Simulation summary

SrZn2MoN4 (P6522) by r2SCAN → calculated least direct gap 1.83 eV
SiB2CS2 (P3m1) by r2SCAN → calculated least direct gap 3.27 eV
chalcopyrite AgGaS2 by HSE06 → calculated least direct gap 2.25 eV; vs experiment: band gap 2.62 eV (298 K)
wurtzite BeSe (P63mc) by HSE06 → calculated least direct gap 4.98 eV; vs experiment: BeSe (zincblende, F-43m): smallest direct gap 5.5 eV (direct gap at zone centre)
O4 Ti1 V1 (P2/m) by r2SCAN+U → calculated least direct gap 1.00 eV
S5 Sb2 Si1 (P21/c) by r2SCAN+rVV10 → calculated least direct gap 2.17 eV
FeN (F-43m) by HSE06 → calculated least direct gap 2.41 eV
ZrAsF (P213) by r2SCAN+rVV10 → calculated least direct gap 1.57 eV
Mo1 N4 Ti1 Zn2 (Pm) by r2SCAN → calculated least direct gap 1.48 eV
Ge2 Mo1 O6 (C2/c) by r2SCAN+U → calculated least direct gap 1.43 eV
Al1 La2 N2 O4 Ta1 (I4/mmm) by HSE06 → calculated least direct gap 3.07 eV, density 7.95 g/cm³, energy above competing phases 134 meV/atom
Rh1 Sb1 Se5 Zr1 (Pnma) by r2SCAN+rVV10 → calculated least direct gap 1.10 eV
wurtzite-stannite Cu2CdGeS4 (Pmn21) by HSE06 → calculated least direct gap 1.68 eV; vs experiment: band gap 2.05 eV (orthorhombic)
Ba1 O4 Sc2 (C2/c) by HSE06 → calculated least direct gap 5.60 eV
Mn2 Te5 Y2 (C2/m) by r2SCAN+rVV10 → calculated least direct gap 1.29 eV
Al1 Ca2 F13 Li9 N1 (I4/mmm) by HSE06 → calculated least direct gap 3.83 eV
hexagonal-diamond Ge (P63/mmc) by HSEsol → calculated least direct gap 0.39 eV, density 5.40 g/cm³, energy above competing phases 16 meV/atom; vs experiment: Ge (cubic, Fd-3m): density 5.323 g/cm³ (298 K)
Al5 Ga3 O12 (P-1) by r2SCANh → calculated least direct gap 6.39 eV, energy above competing phases 18 meV/atom
GeAs2Se5 (P21/c) by r2SCAN+rVV10 → calculated least direct gap 0.95 eV
Mg1 N4 Ta2 (Cmcm) by r2SCAN → calculated least direct gap 1.26 eV
Ba1 O6 Sr1 V1 W1 (R-3) by r2SCANh → calculated least direct gap 1.65 eV, density 6.97 g/cm³, energy above competing phases 73 meV/atom
Mo(NH3)F6 (Cm) by HSE06 → calculated least direct gap 4.72 eV
In1 Sb1 Se1 (Pm) by HSE06 → calculated least direct gap 1.67 eV
Cu2 Mo1 O5 (C2/m) by r2SCAN+U → calculated least direct gap 1.22 eV